Computed values

rev-vdW-DF2 run on HfH(NH2)F adsorbed on the Hf/N-terminated HfN(100) surface finished: Hf-H bond length within the adsorbate = 2.01 Å, Hf-N bond length within the adsorbate = 2.17 Å, N-H bond length within the adsorbate = 1.03 Å